According to PBE0-D3(BJ)/SMD//B3LYP-D4 with no outer waters, the aqueous conversion of [Hf(CH4N2O)(OH)4(H2O)] (octahedral, singlet, ligand bound by 1 carbonyl O) to [Hf(CH4N2O)(OH)4] (trigonal bipyramidal, singlet, ligand bound by 1 carbonyl O) (balanced by liquid water; ligand, in any protonation state: urea) (remark: not checked against measurements) has a ΔG°(25 °C) of 4.4 kJ mol⁻¹.

According to harmonic transition-state theory on optB88-vdW//rev-vdW-DF2, the surface reaction CH3C(CH)N(ads) + O(ads) → CH3C(C)N(ads) + OH(ads) on Co(0001) (remark: the same calculation in rev-vdW-DF2 missed its lab check on barriers) has a base-10 logarithm of the per-site forward rate constant in s⁻¹ at 200 °C and unit coverages of 0.7, a base-10 logarithm of the per-site forward rate constant in s⁻¹ at 300 °C and unit coverages of 2.9, a base-10 logarithm of the per-site forward rate constant in s⁻¹ at 400 °C and unit coverages of 4.4 and a log10 kb (s⁻¹ per site, unit coverages) at 300 °C of 6.1.

According to rev-vdW-DF2, WSi2(112) (tetragonal, Si termination) with Ge on one top-plane Si site (remark: this method missed its lab check on pure metals) has a Ge_Si defect formation energy with chemical potentials from solid Ge and solid Si of -0.23 eV and an energy change on moving the impurity to this site from an equivalent site 4.4 Å below the surface of -0.88 eV.

At the ωB97M-V/SMD//B3LYP-D4 level, OH⁻-mediated Si–O bond scission in the SiO2 model cluster Si(OH)3-OSiH3 in water (with 3 extra explicit water molecules and 1 M etchant, via an associative route) (remark: this method missed its lab check) shows an electronic energy ΔE of the prereaction complex referenced to the free reactants of -92.7 kJ mol⁻¹, an Eel(TS1) − Eel(separated reactants) for Si–O bond formation with H transfer of -41.3 kJ mol⁻¹, an electronic energy of INT (adduct) relative to infinitely separated reactants of -84.7 kJ mol⁻¹, an electronic energy of the second saddle point (Si-O breaking) relative to the separated-reactant asymptote of -54.1 kJ mol⁻¹ and an electronic energy ΔE of the product complex referenced to the free reactants of -92.3 kJ mol⁻¹.

According to HSE06, C on the P site in zinc-blende AlP (Δμi = 0 for all elements, relative to the elemental phases) (remark: not checked against measurements) has a formation energy with the Fermi level at midgap of 2.40 eV, a most stable charge state with the Fermi level at midgap of -1 e and an E_form at the VBM (q = -1) of 3.54 eV.

At the r2SCAN+rVV10 level, O2 adsorbed on β-Si3N4(0001) with 6.0 OH and 6.0 NH per nm² (coverage 0.67 per nm², intact) (remark: not checked against measurements; the surface is metastable, as it has a lower form) shows an adsorption energy, defined as E(adsorbate/surface) − E(surface) − E(free adsorbate) of -0.16 eV.

At the HSE06 + transition-state theory with r2SCAN prefactors level, an O vacancy in amorphous In-Ga-Zn oxide (In:Ga:Zn = 2:1:3) (162-atom sample no. 2) (remark: a learned potential made the glass; not checked against measurements; corrected for the glass's own relaxation) shows a common logarithm of the defect's effective diffusion coefficient in cm² s⁻¹, 300 °C, EF = EC, trapping at charge 0 included of -8.4.

According to r2SCAN+rVV10//rev-vdW-DF2, CH2CHCHCH2-precovered Ru(0001) (2.0 CH2CHCHCH2 per nm²) with adsorbed NH2 (1.02 nm² of surface per periodic cell) (remark: the same calculation in rev-vdW-DF2 missed its lab check on clean surfaces) has a ΔE_form (ref. NH3(g) and H2(g)) of -0.65 eV and a shift in adsorption energy vs. the clean surface (positive if weaker) of 0.17 eV.

At the r2SCAN with half a core hole level, an O atom (neighbours In at 2.16 Å (which has 5 O), In at 2.16 Å (6 O), In at 2.19 Å (5 O), In at 2.29 Å (5 O)) in a-In–Ga–Zn–O with cation ratio In:Ga:Zn = 10:1:1 (sample 3, generated by quenching, no defect introduced, smeared by 1 eV, energy axis anchored to the peak position measured for ZnO) (remark: not checked against measurements; a learned potential made the glass) shows an O K-edge absorption cross section at the 1st of 4 peaks of 0.89 Mb, a X-ray absorption cross-section σ at the 2nd of 4 O K-edge peaks of 1.18 Mb, a peak absorption cross section σ_peak at the oxygen K edge (3rd peak out of 4) of 1.02 Mb and an O K-edge NEXAFS peak height (absolute cross section, 4th of 4 peaks) of 0.34 Mb.

At the PBE0-D3(BJ)//ωB97X-D3(BJ) level, the gas-phase dissociative ionization e⁻ + AlH(NEtMe) → Al(NEtMe) + H⁺ + 2 e⁻ (remark: not checked against measurements) shows a thermodynamic threshold energy at 0 K of 15.43 eV.

At the r2SCAN level, a Zn atom (neighbours O at 1.88, 1.90 and 1.95 Å; nearest metal Zn at 3.07 Å; 2.02 Å from the defect) at an O vacancy (charge +1; the missing O was bonded to 1 Ga and 2 Zn; nearest metals Ga at 1.6 Å, Zn at 2.0 Å, Zn at 2.4 Å, Ga at 2.7 Å and Ga at 2.7 Å) in amorphous InGaZnO4 (cooled at 270 K/ps) (remark: not checked against measurements; a learned potential made the glass; the isotropic part lacks core polarization; this form is never the stable one in HSE06) shows a ⁶⁷Zn isotropic hyperfine parameter A_iso of 8.0 MHz, a principal value of A(⁶⁷Zn) with the smallest magnitude of 3.3 MHz, an intermediate-magnitude principal value of the ⁶⁷Zn hyperfine tensor of 5.1 MHz and a largest-magnitude principal component of the zinc-67 hyperfine interaction of 15.5 MHz.

At the a mean-field microkinetic model on optB88-vdW//rev-vdW-DF2 (worse than guessing on published processes) level, thermal ALD of Rh on Rh(111) from RhCl3, then Si2H6 (doses: 10 Pa for 2 s then 100 Pa for 10 s, with 5 s purges) (remark: this model missed its lab check; some by-products' volatility is assumed; self-limited growth) shows a net growth per cycle of rhodium at a deposition temperature of 300 °C of 18 atoms/nm².

According to transition-state theory on r2SCAN+rVV10, the reaction [C4H12NSi]* + Ru(chd)(CO)3 → [C4H12NSi]Ru(chd)(CO)2* + CO (Ru(chd)(CO)3 = tricarbonyl(1,3-cyclohexadiene)ruthenium) at a full inhibitor layer of bis(dimethylamino)dimethylsilane (bound by SiMe2(NMe2)2 + H* → SiC4H12N* + C2H7N; 2.1 per nm²), less one molecule per cell, on a-SiO2 with a surface OH coverage of 4.1 per nm² (10 Pa gas pressure, 1.45 nm² cell) (remark: not checked against measurements; an unconfirmed saddle; one patch of a glass that a learned potential made; the reference layer relaxed to a lower form; the slab has a lower form; with estimated vibrations) has a log10 of the net rate per site in s⁻¹ at 150 °C, ignoring competing reactions of -16.2, a log10 of the net rate per site in s⁻¹ at 250 °C, ignoring competing reactions of -13.0 and a log10 of the net rate per site in s⁻¹ at 350 °C, ignoring competing reactions of -10.9.

At the HSE06 on r2SCAN geometries level, an In atom (bonded to 5 O; to 6 O without the defect; 3.28 Å from the defect) at interstitial H (charge -1; as H on metal; nearest metals Ga at 1.5 Å, In at 2.3 Å, In at 2.9 Å, In at 3.1 Å and In at 3.3 Å) in a-In–Ga–Zn–O with cation ratio In:Ga:Zn = 2:1:1 (remark: such values missed their lab check, which had only other elements; a learned potential made the glass; usually not the lowest form at this charge; includes a lasting rearrangement of the glass) shows a ¹¹⁵In NMR quadrupolar coupling parameter C_Q of -206 MHz.

At the B2GP-PLYP-D3(BJ)//ωB97X-D3(BJ) level, the gas-phase dissociative ionization e⁻ + GaPhCl2 → GaPhCl⁺ + Cl + 2 e⁻ (remark: not checked against measurements) shows a thermodynamic threshold energy at 0 K of 11.14 eV.

At the r2SCAN+rVV10 level, planar-constrained hexagonal h-Ga0.75Sc0.25N with 12.5% of the cations replaced by B (stress-free, Ga30Sc12B6N48 SQS supercell, one configuration) (remark: not checked against measurements) shows an a of 3.300 Å and a c lattice parameter of 4.773 Å.

According to transition-state theory on HSE06-D3(BJ)//r2SCAN+rVV10, the etch step (*Si)2(*SiH)SiH + HF(g) + H2O(g) → (*Si)2SiHF + *SiH2 + H2O(g) (HF breaking the Si-Si dimer bond, with H2O as the proton's relay) on H-terminated Si(100)-(2×1), one H per dimer atom (simulation cell with a 1.18 nm² cross-section parallel to the surface) (remark: r2SCAN+rVV10 missed its lab check on barriers) has a log10 of the unimolecular rate constant in s⁻¹ at 25 °C, adsorbed state to transition state of -9.9, a log10 of the unimolecular rate constant in s⁻¹ at 250 °C, adsorbed state to transition state of -1.1 and a log10 of the unimolecular rate constant in s⁻¹ at 600 °C, adsorbed state to transition state of 3.5.

At the HSE06 level, a Ta interstitial defect in baddeleyite-type HfO2 (charge -2, spin 1/2, about C1 symmetry, nucleus: Hf with 7 O at 2.03 to 2.28 Å, 4.32 Å from the atom with the most spin) (remark: hardly checked against measurements for such a metal; this charge is never the stable one; the orbital term is left out, and may be large; the isotropic part lacks core polarization) shows a ¹⁷⁷Hf isotropic hyperfine parameter a_iso of 14.2 MHz and a ¹⁷⁷Hf dipolar HFC A_dip (A∥ = A_iso + 2A_dip) of 0.44 MHz.

According to RPBE, the fcc Cu(111) / 7 atomic planes of Ta-terminated rock-salt TaN(111) / 4 atomic planes of hcp Ru(0001) / fcc Cu(111) junction (listed from the bottom up, matched at 13:9:12:13 surface cells, strained by up to 1.6%, each crystal's close-packed rows turned from the last one's by 14° then 30° then 16°, the two leads aligned) (remark: the same calculation in r2SCAN missed its lab check; an idealized interface; a lower structure may exist) has a work of adhesion of the interface between the lower Cu and the TaN layer of 3.24 J m⁻², a work of adhesion (between the TaN and the Ru) of 5.12 J/m² and a Wad of the Ru/upper Cu interface of 2.55 J m⁻².

According to ωB97M-V//ωB97X-D3(BJ), the gas-phase dissociative ionization e⁻ + RuCpEt → RuCp⁺ + C2H5 + 2 e⁻ (remark: not checked against measurements) has a thermodynamic threshold energy at 0 K of 8.78 eV.

According to r2SCAN with HSE06 band edges, Na on Al's site in YAl3N4 (Cm) (an ordered alloy, on the 2a site with 4 N neighbours at a mean 1.95 Å) (remark: the host's gap may be too narrow) has a (-1/0) acceptor level above the valence band of 1.25 eV, a (-1/0) acceptor level below the conduction band of 2.46 eV, a (-2/-1) double acceptor level above the valence band of 1.51 eV and a (-2/-1) double acceptor level below the conduction band of 2.20 eV.

At the transition-state theory on HSE06-D3(BJ)//r2SCAN+rVV10 level, GaCl3 adsorbed on a full inhibitor layer of (dimethylamino)trimethylsilane (bound by SiMe3(NMe2) + H* → SiC3H9* + C2H7N; 2.7 per nm²) on a-Al2O3 with a surface OH coverage of 7.2 per nm² (cell footprint 1.11 nm²) (remark: not checked against measurements; one patch of a glass that a learned potential made; the slab has a lower form; with estimated vibrations) shows an Arrhenius activation energy for molecular desorption (250 °C) of 1.40 eV, a log10(k_des/s⁻¹) for molecular desorption at 150 °C of 1.4, a log10(k_des/s⁻¹) for molecular desorption at 250 °C of 4.6 and a log10(k_des/s⁻¹) for molecular desorption at 350 °C of 6.7.

According to PBEsol, a single Rh adatom at a close-packed step of W(110) (remark: the same calculation in r2SCAN+rVV10 missed its lab check on metal adatoms) has an adsorption energy at the step foot, relative to the free atom (negative = bound) of -7.335 eV.

According to TASK, an Al DB with three N back bonds near the Si3N4/Al0.25Ga0.75N interfaces on the polar faces (0.7 Å from interface 1 on the Al0.25Ga0.75N side, metal-face Al0.25Ga0.75N(0001) in contact with Si3N4) (remark: one site in one model; shallow levels aren't counted) has an equilibrium charge state with EF = E_VBM of Al0.25Ga0.75N of 1 e and a stable charge q at the Al0.25Ga0.75N conduction-band edge Fermi level position of 0.00 e.

At the harmonic transition-state theory on r2SCAN+rVV10//rev-vdW-DF2 level, the reaction CH4* → CH3* + H* on Al-terminated RuAl(100) precovered with 5.6 CH3 per nm² (1.07 nm² of surface per periodic cell) (remark: the same calculation in rev-vdW-DF2 missed its lab check on clean surfaces' barriers) shows a log10 of the forward rate constant in s⁻¹ at 200 °C of -3.5, a log10 of the forward rate constant in s⁻¹ at 300 °C of -1.0, a log10 of the forward rate constant in s⁻¹ at 400 °C of 0.7 and a log10 of the reactive sticking coefficient at 300 °C, neglecting site blocking by the layer of -13.1.

At the rev-vdW-DF2 level, Ge in place of one Si atom 1.4 Å below the Si-terminated MnP-type RhSi(011) surface (axes b < a < c) (remark: this method missed its lab check on pure metals) shows a Ge_Si defect formation energy with chemical potentials from solid Ge and solid Si of 0.59 eV and an energy change on moving the impurity to this site from an equivalent site 4.2 Å below the surface of -0.04 eV.

At the rev-vdW-DF2 level, Ti-doped Ta(110) (one substitutional dopant, site 4.6 Å below the surface) (remark: this method missed its lab check on pure metals) shows a Ti_Ta defect formation energy with chemical potentials from solid Ti and solid Ta of 0.15 eV.

At the HSE06 level, a normal Si-Si bond near the interface between SiO2 and Si0.75Ge0.25(001) strained to the Si lattice constant (1.4 Å into Si0.75Ge0.25 from interface no. 1, site having 1 O and 3 Si atoms as bonding partners) (remark: one site in one model) shows a total spin magnetisation in charge state 0 of 0.00 μ_B and a nearest Si–Si spacing across the vacancy for q = 0 of 2.27 Å.

According to rev-vdW-DF2, O diffusion toward the bulk at the Si-terminated TaSi2(10-12) surface (1.0 O nm⁻², initial state: lowest-energy site ≤ 2.15 Å deep, final state: lowest-energy site 2.15–4.3 Å deep) (remark: not checked against measurements) has an overall activation energy (no ZPE) of 0.79 eV, a zero-point vibrational energy (ZPVE) correction to the barrier height of -0.01 eV and a kinetic prefactor (300 °C) of 4.9e+12 s⁻¹.

According to r2SCAN, Ta at the Cu(111)/TiN(111) coincidence interface with N-terminated TiN (area per solute 0.66 nm², supercell with 4:3 surface cells, rotation angle 30°, in-plane strains in TiN of -2.4% and -2.4%) (remark: not checked against measurements; an idealized interface, with no sites tried inside the TiN; the two sides sheared, so it depends on the coverage) has a segregation energy at the most stable site, relative to a substitutional site in bulk Cu (negative = favorable segregation) of -2.48 eV.

According to ωB97M-V//ωB97X-D3(BJ), the gas-phase dissociation TaEtCl3⁻ → TaEtCl2⁻ + Cl (remark: not checked against measurements; a ground state's spin is unsure) has a dissociation energy at 0 K of 5.01 eV.

According to transition-state theory on r2SCAN+rVV10 (no better than guessing on published processes), the initial uptake of HfCl4 after the inhibitor 1,3-dimethylimidazol-2-ylidene (100 Pa; a layer with a one-molecule gap in each cell wherever it stays, which leaves SiO2 with none) on clean Cu(111) surface versus an a-SiO2 surface with 4.1 OH groups per nm² (precursor gas at 10 Pa) (remark: this method missed its lab check on sticking probabilities; first steps on ideal surfaces, not a film's selectivity; one patch of a glass that a learned potential made; the slab has a lower form; this approach missed its lab check on selectivity; uptake on Cu(111) is rough; uptake on SiO2 may be too high) has a base-10 logarithm of the uptake rate on Cu(111) relative to SiO2 at 150 °C of -0.9.